First-principles data

Al4P2SeTe (space group Fmm2, No. 42)
functional: SevenNet-l3i5 (machine-learned potential)
lowest optical-branch frequency at the BZ center (negative for an imaginary mode): -115.3 cm^-1

NbS2Se2W (space group P-6m2, No. 187)
functional: RPBE
density of states within about 0.2 eV of the Fermi energy: 0.458 states/eV per atom

LuSi6V6 (space group P6/mmm, No. 191)
functional: GGA-PBE
magnetization M: 0.00 μ_B/atom

Cd2MgTe4Zn (space group Cm, No. 8)
functional: GGA-PBEsol
heat of formation: -0.48 eV/atom

ClIS (space group R-3, No. 148)
functional: PET-MAD-S 1.6 (machine-learned potential)
cell volume per atom: 37.2 Å³/atom

Te2W, 2D form
functional: GGA-PBEsol
theoretical smallest direct gap: 1.220 eV

GeO8Sn3 (space group Pmmm, No. 47)
functional: MACE-MPA-0 (machine-learned potential)
cell volume per atom: 11.9 Å³/atom

Cu4InBi (space group P-6m2), at 4 GPa
functional: GGA-PBE
density of states within about 0.2 eV of the Fermi energy: 0.327 states/eV per atom